Simulation summary

Mg$_5$Y (Cmmm, orthorhombic), [001], [100] shear strain component = +3.6% | PBEsol | softest optical mode frequency at q = 0 (negative if unstable): 137.1 cm^-1
Cu$_2$TiAs$_2$ (P$\bar{3}$m1, trigonal), same cell size and shape as Cu$_2$HfAs$_2$ | HSE06 | softest optical mode frequency at q = 0 (negative if unstable): 83.03 cm^-1